DFT results

compound	symmetry	system	method	remark	result
amorphous In-Ga-Zn oxide (In:Ga:Zn = 1:4:1)	-	Ga atom (bonded to 5 O; 2.44 Å from the defect) at an O vacancy holding one H (charge +1; as H on metal; the missing O was bonded to 2 Ga; nearest metals Ga at 1.8 Å, Ga at 2.4 Å, Zn at 2.7 Å, Ga at 2.9 Å and Zn at 3.0 Å)	LAK on r²SCAN geometries	such values missed their lab check; a learned potential made the glass	quadrupole coupling C_Q of ⁷¹Ga 29.8 MHz
(101) surface of α-cristobalite SiO2 with 4.9 Q³ silanols/nm²	-	loss peak (mostly the symmetric C-H stretch of CH3 bonded to Si) in the infrared difference spectrum (after less before, reacting groups only, field normal to the surface, 20 cm-1 line width) of the step O-SiMe3* + WF6 → O-WF5* + SiMe3F (earlier: SiMe3(NMe2) binds at O-H and loses NMe2 as HNMe2), slab model with a cell area of 1.6 nm²	r²SCAN+rVV10	such values missed their lab check in r2SCAN+rVV10; the product may have lower forms	harmonic wavenumber 3010 cm-1
fluorinated wurtzite ZnO(10-10) with 11.9 F per nm²	-	C atom (bonded to 3 F and C; one of 2 alike) of intact adsorbed hexafluoroacetylacetone (enol), areal coverage of 0.75 per square nanometer	r²SCAN ΔSCF on r²SCAN+rVV10 geometries	not checked against measurements; the surface is metastable, as it has a lower form; at best metastable, as a reacted form is lower; a bond of the surface opens	core-level C 1s binding-energy shift (relative to C bonded to 3 F and C in gaseous Hhfac, a mean over 2 such atoms) 0.06 eV; initial-state part of the C 1s shift (relative to C bonded to 3 F and C in gaseous Hhfac, a mean over 2 such atoms) 1.05 eV; final-state (screening) part of the C 1s shift (relative to C bonded to 3 F and C in gaseous Hhfac, a mean over 2 such atoms) -0.99 eV
monoclinic HfO2	P21/c	Ca on Hf's site next to W on Hf's site, charge -1, spin 1/2, about C1 symmetry, nucleus: O with 1 W at 1.90 Å, 1 Hf at 2.07 Å and 1 Ca at 2.38 Å, 1.9 Å from the atom with the most spin	HSE06 hybrid DFT	-	principal ¹⁷O hyperfine value (smallest in size) 8.68 MHz; principal ¹⁷O hyperfine value (middle in size) 11.7 MHz; principal ¹⁷O hyperfine value (largest in size) -18.6 MHz; core-polarization part of the isotropic ¹⁷O hyperfine coupling 5.10 MHz
a-InGaO (In:Ga = 1:2)	-	O atom (bonded to 1 In and 2 Ga; 2.32 Å from the defect) at interstitial H (charge -1; as H on metal; nearest metals Ga at 1.6 Å, In at 2.1 Å, Ga at 2.8 Å, Ga at 2.8 Å and Ga at 2.8 Å)	r2SCAN meta-GGA	not checked against measurements; a learned potential made the glass; usually not the lowest form at this charge; without the cell's charged background, about 0.2 eV higher per unit of positive charge; with the core hole its sign may differ	initial-state O 1s binding-energy shift (relative to its element's mean in the defect-free film) -0.41 eV; initial-state O 1s binding-energy shift (relative to the same atom without the defect) -0.19 eV
ceria (CeO2)	Fm-3m	Ar_i	HSE06 hybrid DFT	the carriers may be the host's own; r2SCAN misplaces the host's 4f levels; a lower state may be missing; the guest may have taken a host atom's site; the host's gap may be too narrow; this method missed its lab check	transition level above valence band (+2/0) 0.48 eV; transition level below conduction band (+2/0) 3.15 eV
CHC(O)CCHCO adsorbed on Ir(100)	-	-	RPBE//rev-vdW-DF2	the same calculation in rev-vdW-DF2 missed its lab check	formation energy (against CH4(g), H2O(g) and H2(g)) 7.25 eV
reaction Ni(Me-amd)2(g) + 2 SiH2I2(g) → NiSi(s) + 2 CH3NC(CH3)NCH2(g) + SiI4(g) + 3 H2(g)	-	Me-amd: N,N'-dimethylacetamidinate	optB88-vdW//rev-vdW-DF2	this method missed its lab check, putting depositions too far uphill	electronic reaction energy 0.80 eV; reaction free energy with each gas at 1 bar (200 °C) -1.26 eV; reaction free energy with each gas at 1 bar (300 °C) -1.62 eV; reaction free energy with each gas at 1 bar (400 °C) -1.98 eV